DFT results

Crystal & Space group & Theory & Mean nearest-neighbour (NN) distance of scandium for a coordination number of 7 [Å] \\
\hline
monoclinic ScTaO$_4$ & P2$_1$, No. 4 & GGA-PBEsol & 2.157 \\